baddeleyite-type HfO₂, pair made of Ti incorporated on the Hf sublattice and Lu incorporated on the Hf sublattice | HSE06 | binding energy Eb (Lu_Hf• + Ti_Hf• → (Lu_Hf–Ti_Hf)••, positive if bound) 0.09 eV | binding energy Eb (Lu_Hf× + Ti_Hf• → (Lu_Hf–Ti_Hf)•, positive if bound) 0.17 eV | binding energy Eb (Lu_Hf× + Ti_Hf× → (Lu_Hf–Ti_Hf)×, positive if bound) 0.17 eV | binding energy Eb (Lu_Hf′ + Ti_Hf× → (Lu_Hf–Ti_Hf)′, positive if bound) 0.16 eV | binding energy Eb (Lu_Hf′ + Ti_Hf′ → (Lu_Hf–Ti_Hf)′′, positive if bound) -0.16 eV | binding energy Eb (Lu_Hf′ + Ti_Hf′′ → (Lu_Hf–Ti_Hf)′′′, positive if bound) -0.38 eV
monoclinic ZrO2 (P21/c), Ge on Zr's site next to a vacancy of Zr | HSE06 (remark: Ge_Zr–v_Zr(-4) may not be converged; v_Zr can rearrange into a lower defect) | binding energy Eb (Fermi level in the middle of the gap, positive if bound) 0.58 eV